First-principles data

| Formula | Space group | System | Theory | Average cell edge a reduced to the host unit cell [Å] | Average lattice parameter c referred to the host unit cell [Å] |
|---|---|---|---|---|---|
| ruthenium | P63/mmc | periodically ordered alloy containing 1 Si_Ru per 16 Ru lattice sites, neutral Ru15Si cell of symmetry P-6m2 | RPBE | 2.732 | 4.301 |